Q: What does r2SCAN+rVV10 give for B₀.₅₇Si₀.₄₃O₁.₇₁ glass (remark: a learned potential made the glass)?
A: The electronic dielectric constant ε_el is 2.14 and the relative permittivity ε_r (static) is 3.54.